Simulation summary

Ti4CuO2 in C2/m, monoclinic (double counting: following, bands: r2scan, kelvin: 600, wavelength: 5000) was studied in r2SCAN+DMFT at 600 K with no U on the anions, paramagnetic, from the conductivity under 0.5 eV, where its plasma energy ħω_p from σ_1(ω) below 0.5 eV in dynamical mean-field theory equals 3.39 eV.
Ti6O2N in P-31m, trigonal was studied in r2SCAN+DMFT at 600 K with no U on the anions, paramagnetic, from the conductivity under 0.5 eV, where its plasma energy ħω_p from σ_1(ω) below 0.5 eV in dynamical mean-field theory equals 3.36 eV.
Ti7WN8 in Fm-3m, cubic was studied in r2SCAN+DMFT at 600 K with no U on the anions, paramagnetic, from the conductivity under 0.5 eV, where its plasma energy ħω_p from σ_1(ω) below 0.5 eV in dynamical mean-field theory equals 7.03 eV.
Within r2SCAN+DMFT at 600 K with a fixed double counting, paramagnetic, from the conductivity under 0.5 eV, Fe3CoAl4 in P4/mmm, tetragonal is found to have a plasma energy ħω_p from σ_1(ω) below 0.5 eV in dynamical mean-field theory of 3.97 eV.
L10 MnGa in P4/mmm, tetragonal (j: 1.2, double counting: fixed, kelvin: 600, wavelength: 300) was studied in r2SCAN+DMFT at 600 K with J = 1.2 eV and a fixed double counting, paramagnetic, from the conductivity under 0.5 eV, where its plasma energy ħω_p from σ_1(ω) below 0.5 eV in dynamical mean-field theory equals 3.78 eV.
Sr2CoNiGe2N in Cm, monoclinic (double counting: fixed, bands: r2scan, kelvin: 600, wavelength: 5000) was studied in r2SCAN+DMFT at 600 K with no U on the anions and a fixed double counting, paramagnetic, from the conductivity under 0.5 eV, where its plasma energy ħω_p from σ_1(ω) below 0.5 eV in dynamical mean-field theory equals 3.66 eV.
Within r2SCAN+DMFT at 600 K with no U on the anions and a fixed double counting, paramagnetic, from the conductivity under 0.5 eV, V4O7 in P-1, triclinic (double counting: fixed, bands: r2scan, kelvin: 600, wavelength: 633) (remark: as a metal, which may be false) is found to have a plasma energy ħω_p from σ_1(ω) below 0.5 eV in dynamical mean-field theory of 2.43 eV.
Within r2SCAN+DMFT at 600 K with a fixed double counting, paramagnetic, from the conductivity under 0.5 eV, NdThCo4 in Pmmm is found to have a plasma energy ħω_p from σ_1(ω) below 0.5 eV in dynamical mean-field theory of 3.20 eV.
Within r2SCAN+DMFT at 600 K with a fixed double counting, paramagnetic, from the conductivity under 0.5 eV, MnAu4 in I4/m is found to have a plasma energy ħω_p from σ_1(ω) below 0.5 eV in dynamical mean-field theory of 4.64 eV.
Within r2SCAN+DMFT at 600 K with a fixed double counting, paramagnetic, from the conductivity under 0.5 eV, fcc Fe23B6 is found to have a plasma energy ħω_p from σ_1(ω) below 0.5 eV in dynamical mean-field theory of 4.99 eV.
Within r2SCAN+DMFT at 600 K with no U on the anions, paramagnetic, from the conductivity under 0.5 eV, Na2Ni3O5 in C2/m, monoclinic (double counting: following, bands: r2scan, kelvin: 600, wavelength: 633) is found to have a plasma energy ħω_p from σ_1(ω) below 0.5 eV in dynamical mean-field theory of 1.99 eV.
Within PBEsol+DMFT at 600 K with no U on the anions, paramagnetic, from the conductivity under 0.5 eV, LiTi3N4 in Cmmm, orthorhombic (double counting: following, bands: pbesol, kelvin: 600, wavelength: 5000) is found to have a plasma energy ħω_p from σ_1(ω) below 0.5 eV in dynamical mean-field theory of 4.20 eV.
Ba2Mn2O5 in Cmcm, orthorhombic (double counting: following, bands: pbesol, kelvin: 600, wavelength: 633) was studied in PBEsol+DMFT at 600 K with no U on the anions, paramagnetic, from the conductivity under 0.5 eV (remark: as a metal, which may be false), where its plasma energy ħω_p from σ_1(ω) below 0.5 eV in dynamical mean-field theory equals 0.82 eV.
Within r2SCAN+DMFT at 600 K with a fixed double counting, paramagnetic, from the conductivity under 0.5 eV, Tb2Fe14Ga3C2 in C2/m, monoclinic is found to have a plasma energy ħω_p from σ_1(ω) below 0.5 eV in dynamical mean-field theory of 3.95 eV.
SmFe2Ge2 in I4/mmm was studied in r2SCAN+DMFT at 600 K with a fixed double counting, paramagnetic, from the conductivity under 0.5 eV, where its plasma energy ħω_p from σ_1(ω) below 0.5 eV in dynamical mean-field theory equals 3.31 eV.
Fe4AlGe in F-43m (double counting: fixed, bands: r2scan, kelvin: 600, wavelength: 5000) was studied in r2SCAN+DMFT at 600 K with a fixed double counting, paramagnetic, from the conductivity under 0.5 eV, where its plasma energy ħω_p from σ_1(ω) below 0.5 eV in dynamical mean-field theory equals 4.42 eV.
TbMn4Si2 in P42/mnm, tetragonal (double counting: fixed, bands: r2scan, kelvin: 600, wavelength: 730) was studied in r2SCAN+DMFT at 600 K with a fixed double counting, paramagnetic, from the conductivity under 0.5 eV, where its plasma energy ħω_p from σ_1(ω) below 0.5 eV in dynamical mean-field theory equals 3.42 eV.
Within r2SCAN+DMFT at 600 K with a fixed double counting, paramagnetic, from the conductivity under 0.5 eV, Fe5Co4Ge in R-3m (double counting: fixed, bands: r2scan, kelvin: 600, wavelength: 5000) is found to have a plasma energy ħω_p from σ_1(ω) below 0.5 eV in dynamical mean-field theory of 4.35 eV.
MnNi2As in Fm-3m (double counting: fixed, bands: r2scan, kelvin: 600, wavelength: 5000) was studied in r2SCAN+DMFT at 600 K with no U on the anions and a fixed double counting, paramagnetic, from the conductivity under 0.5 eV, where its plasma energy ħω_p from σ_1(ω) below 0.5 eV in dynamical mean-field theory equals 3.98 eV.
Within r2SCAN+DMFT at 600 K with a fixed double counting, paramagnetic, from the conductivity under 0.5 eV, Nd2Co2In in Cmmm, orthorhombic is found to have a plasma energy ħω_p from σ_1(ω) below 0.5 eV in dynamical mean-field theory of 4.11 eV.
IrVO5 in Pnma, orthorhombic (double counting: following, bands: r2scan, kelvin: 600, wavelength: 633) was studied in r2SCAN+DMFT at 600 K with no U on the anions, paramagnetic, from the conductivity under 0.5 eV, where its plasma energy ħω_p from σ_1(ω) below 0.5 eV in dynamical mean-field theory equals 2.66 eV.
Within r2SCAN+DMFT at 600 K with a fixed double counting, paramagnetic, from the conductivity under 0.5 eV, Nb2Mn3Al in P63/mmc, hexagonal is found to have a plasma energy ħω_p from σ_1(ω) below 0.5 eV in dynamical mean-field theory of 4.14 eV.
Within r2SCAN+DMFT at 600 K with no U on the anions, paramagnetic, from the conductivity under 0.5 eV, YIr2O6 in P-31m (remark: as a metal, which may be false) is found to have a plasma energy ħω_p from σ_1(ω) below 0.5 eV in dynamical mean-field theory of 2.46 eV.
Fe3Al2Ge in P-3m1, trigonal (double counting: fixed, bands: r2scan, kelvin: 600, wavelength: 5000) was studied in r2SCAN+DMFT at 600 K with a fixed double counting, paramagnetic, from the conductivity under 0.5 eV, where its plasma energy ħω_p from σ_1(ω) below 0.5 eV in dynamical mean-field theory equals 4.35 eV.